Computed values

sodium metaphosphate (NaPO$_3$) (space group P2$_1$, no. 4) was studied in r2SCAN+rVV10, where its density equals 2.70 g/cc, its formation energy ΔE$_{cp}$ relative to the most competing phases equals 47 meV/atom and its cohesive energy per atom equals 5.04 eV/atom. In experiments on NaPO3 (phase not stated), the density is 2.476 g/cm³ (described as glassy mass).
Br5 In1 Sn2 (space group P2$_1$/c, no. 14) was studied in r2SCAN+rVV10, where its density equals 5.02 g/cc and its cohesive energy per atom equals 2.93 eV/atom.
Within rev-vdW-DF2, Cl7 Ge2 I1 (space group R3m, no. 160) is found to have a density of 2.37 g/cc and a formation energy ΔE$_{cp}$ relative to the most competing phases of 37 meV/atom.
Within rev-vdW-DF2, S4 Ta1 W1 (space group Pm, no. 6) is found to have a density of 7.38 g/cc, a formation energy ΔE$_{cp}$ relative to the most competing phases of 8 meV/atom and an electronic density of states at the Fermi level N(E$_F$) of 0.37 per eV per atom.
Within r2SCAN+rVV10, Cu1 Rb1 Te1 (space group P6$_3$/mmc, no. 194) is found to have a density of 5.07 g/cc, a formation energy ΔE$_{cp}$ relative to the most competing phases of 11 meV/atom and a cohesive energy per atom of 3.17 eV/atom.
Within DFT-r2SCAN, CaScO2 (space group R-3m) is found to have a density of 4.01 g/cc, a formation energy ΔE$_{cp}$ relative to the most competing phases of 90 meV/atom, a cohesive energy per atom of 6.09 eV/atom and an electronic density of states at the Fermi level N(E$_F$) of 0.32 per eV per atom.
Within DFT-r2SCAN, Mo2AlSi3 (space group C2) is found to have a density of 6.10 g/cc, a formation energy ΔE$_{cp}$ relative to the most competing phases of 43 meV/atom, a cohesive energy per atom of 5.21 eV/atom and an electronic density of states at the Fermi level N(E$_F$) of 0.52 per eV per atom.
Within DFT-r2SCAN, Lu2 O6 U1 (space group Immm, no. 71) is found to have a density of 10.49 g/cc, a formation energy ΔE$_{cp}$ relative to the most competing phases of -51 meV/atom and a cohesive energy per atom of 7.16 eV/atom.